Calculated properties

- (10-10)-oriented Zr2V3Ru surface (space group P6_3/mmc), 13.6 Å film: DFT (r2SCAN) work function 3.5 eV
- Au3InAl (space group P21/m), (010) surface, 4.3 Å film: DFT (LDA) work function 4.6 eV
- AlB2, (11-20) thin film, about 8 Å thick: hybrid DFT (HSE06) work function 5.0 eV
- (101)-oriented Sc2S surface (space group P4/nmm), 10.1 Å film: hybrid DFT (HSE06) work function 3.4 eV
- (10-10)-oriented CaCu2Al surface (space group P6_3/mmc), 10.9 Å film: DFT (r2SCAN) work function 3.2 eV
- YAlSi, (110) thin film, about 7 Å thick (on the ordered crystal's own axes), with Cd for the outermost Al: DFT-PBEsol work function 3.9 eV
- (100)-oriented Ti2NbGe2 surface (space group P4/mbm), 13.6 Å film: r2SCAN+D3(BJ) work function 4.2 eV
- (100)-oriented YIrSi3 surface (space group I4mm), 4.2 Å film: hybrid DFT (HSE06) work function 4.4 eV
- (001)-oriented B19 VPt surface, 19.0 Å film: BEEF-vdW work function 5.2 eV
- YNiGe3 (space group Cmmm), (100) surface, 6.1 Å film: hybrid DFT (HSE06) work function 4.3 eV
- (101)-oriented ZrTiPd surface (space group P4/mmm), 12.2 Å film: DFT-PBEsol work function 3.3 eV
- (111)-oriented RhNi3 surface (space group Pm-3m), 6.2 Å film: DFT (r2SCAN) work function 4.9 eV
- (001)-oriented CaSn2Bi2 surface (space group Cmcm), 4.6 Å film: DFT-PBEsol work function 4.1 eV
- (110)-oriented Pd4AuSn surface (space group C2/m), 3.6 Å film: hybrid DFT (HSE06) work function 4.4 eV
- (001)-oriented face-centered cubic Al surface, 10.0 Å film: rSCAN work function 4.4 eV; vs lab value: work function = 4.41 eV (fcc, (001) face)
- (10-10)-oriented CoPtF6 surface (space group R-3), 4.3 Å film: hybrid DFT (HSE06) (remark: doubtful) work function 8.0 eV
- (311)-oriented Ni2B surface (space group Fm-3m), 8.7 Å film: DFT (r2SCAN) work function 4.5 eV
- (10-11)-oriented La6Al7 surface (space group R-3m), 14.9 Å film: r2SCAN+rVV10 work function 2.9 eV
- (110)-oriented MnIr2Al3 surface (space group P4/mmm), 8.3 Å film: hybrid DFT (HSE06) work function 4.9 eV
- (100)-oriented SrCrNiP2 surface (space group I-4m2), 15.2 Å film: DFT-PBEsol (remark: doubtful) work function 4.0 eV
- (11-20)-oriented ordered Ba0.5Sr0.5F surface (space group R-3m), 8.8 Å film: r2SCAN+SOC work function 2.2 eV
- (11-20)-oriented NbCrGaC surface (space group P6_3mc), 4.5 Å film: DFT-PBEsol work function 3.8 eV
- (010)-oriented TiTaAl2C4 surface (space group C2/m), 4.6 Å film: DFT (r2SCAN) work function 4.6 eV
- (100)-oriented NbRhNi surface (space group Amm2), 5.8 Å film: MS0 work function 4.4 eV